{"compound": "uklonskovite (NaMg(SO4)F·2H2O)", "method": "DFT (r2SCAN)", "rms displacement along one axis at 0 K (Na) [Å]": 0.073, "rms displacement along one axis at 0 K (Mg) [Å]": 0.053, "rms displacement along one axis at 0 K (H) [Å]": 0.138, "rms displacement along one axis at 0 K (S) [Å]": 0.045, "rms displacement along one axis at 0 K (O) [Å]": 0.067, "rms displacement along one axis at 0 K (F) [Å]": 0.063}
{"compound": "CoMn(PO4)2", "space_group": "P21/m", "system": "at 300 K", "method": "r²SCAN+U", "lattice thermal conductivity within one 100 nm grain (a) [W/(m K)]": 3.8, "lattice thermal conductivity within one 100 nm grain (b) [W/(m K)]": 4.8, "lattice thermal conductivity within one 100 nm grain (c) [W/(m K)]": 3.5}
{"compound": "lithium dysprosium sulfide LiDyS2", "space_group": "R-3m", "method": "DFT (r2SCAN)", "highest polar longitudinal frequency [cm-1]": 359}
{"compound": "Cu3MnSe2S2", "space_group": "Cmm2", "system": "at 300 K", "method": "DFT (r2SCAN)", "frequency below which heat is carried (50%) [cm-1]": 32, "frequency below which heat is carried (90%) [cm-1]": 63}
{"compound": "α-As2Te3", "space_group": "C2/m", "method": "r²SCAN with spin–orbit coupling", "remark": "The undoped crystal's own electrons and holes change the coefficient by 10 μV/K or more up to 10¹⁹ per cm³ at 600 K and up to 10²⁰ at 900 K, and the second set's often at heavier doping and lower temperature too. Those values, of which some even have their sign reversed, hang on the gap, and on giving electrons and holes the same relaxation time. r2SCAN usually makes a gap too narrow. HSE06 gives these bands a gap of 0.58 eV", "undoped Seebeck coefficient with scattering by density of states (300 K) [μV/K]": -353, "undoped Seebeck coefficient with scattering by density of states (600 K) [μV/K]": -200, "undoped Seebeck coefficient with scattering by density of states (900 K) [μV/K]": -154}
{"compound": "Eu2GeS4", "space_group": "P21", "method": "DFT (r2SCAN)", "nearest neighbours (Ge–S) [Å]": 2.21, "nearest neighbours (Eu–S) [Å]": 2.94}
{"compound": "GaSiO3", "space_group": "P-31m", "system": "at 300 K", "method": "DFT (r2SCAN)", "frequency below which heat is carried (50%) [cm-1]": 76, "frequency below which heat is carried (90%) [cm-1]": 157}
{"compound": "ZrOSe", "space_group": "P213", "method": "DFT (r2SCAN)", "powder d [pm/V]": 31.4, "largest d with pump and harmonic polarised alike [pm/V]": 42.9, "refractive index": 2.865, "Miller ratio [pm/V]": 0.084}
{"compound": "YScF6", "space_group": "Fm-3m", "system": "electrons", "method": "HSE06 with spin–orbit coupling", "Seebeck coefficient at 300 K (doping 1e+18 per cm³) [μV/K]": -746, "Seebeck coefficient at 300 K (doping 1e+19 per cm³) [μV/K]": -548, "Seebeck coefficient at 300 K (doping 1e+20 per cm³) [μV/K]": -351, "Seebeck coefficient at 300 K (doping 1e+21 per cm³) [μV/K]": -164}
{"compound": "zinc gallium chromium sulfide Zn3Ga2Cr12S24", "space_group": "I-4m2", "method": "DFT (r2SCAN)", "remark": "without LO-TO splitting", "highest zone-center phonon frequency [cm-1]": 389}
{"compound": "lutetium scandium oxide Lu15ScO24", "space_group": "C2", "method": "DFT (r2SCAN)", "rms displacement along one axis at 0 K (Lu) [Å]": 0.028, "rms displacement along one axis at 0 K (Sc) [Å]": 0.039, "rms displacement along one axis at 0 K (O) [Å]": 0.053}
{"compound": "barium lanthanum manganese selenide BaLa2MnSe5", "space_group": "I4/mcm", "system": "at 600 K", "method": "r²SCAN+rVV10", "frequency below which heat is carried in 100 nm grains (50%) [cm-1]": 36, "frequency below which heat is carried in 100 nm grains (90%) [cm-1]": 130}
{"compound": "calcium rhodium hafnium oxide Ca2RhHfO6", "space_group": "P21/c", "system": "at 300 K", "method": "DFT (r2SCAN)", "frequency below which heat is carried in 100 nm grains (50%) [cm-1]": 80, "frequency below which heat is carried in 100 nm grains (90%) [cm-1]": 225}
{"compound": "LaFeSi2", "space_group": "Cmcm", "method": "DFT (r2SCAN)", "rms displacement at 298 K (La, a) [Å]": 0.067, "rms displacement at 298 K (La, b) [Å]": 0.074, "rms displacement at 298 K (La, c) [Å]": 0.069, "rms displacement at 298 K (Fe, a) [Å]": 0.085, "rms displacement at 298 K (Fe, b) [Å]": 0.072, "rms displacement at 298 K (Fe, c) [Å]": 0.078}
{"compound": "indium titanium oxide In2Ti2O7", "space_group": "C2/m", "method": "DFT (r2SCAN)", "electronic permittivity": 4.18, "ionic permittivity": 9.08, "refractive index": 2.04, "birefringence": 0.093, "reflectance below the gap": 0.118, "electronic polarisability [Å³ per formula unit]": 18.5}
{"compound": "praseodymium gold germanide PrAuGe", "space_group": "P63mc", "method": "r²SCAN with spin–orbit coupling", "remark": "The undoped crystal's own electrons and holes change the coefficient by 10 μV/K or more up to 10²¹ per cm³ at 300 K, up to 10²¹ at 600 K and up to 10²¹ at 900 K, and the second set's often at heavier doping and lower temperature too. Those values, of which some even have their sign reversed, hang on the overlap, and on giving electrons and holes the same relaxation time. r2SCAN can close a real gap. In the DFT code and without spin-orbit coupling, HSE06 gives these bands no gap", "undoped Seebeck coefficient (a, 300 K) [μV/K]": -3, "undoped Seebeck coefficient (a, 600 K) [μV/K]": -3, "undoped Seebeck coefficient (a, 900 K) [μV/K]": 0, "undoped Seebeck coefficient (c, 300 K) [μV/K]": -27, "undoped Seebeck coefficient (c, 600 K) [μV/K]": -64, "undoped Seebeck coefficient (c, 900 K) [μV/K]": -90}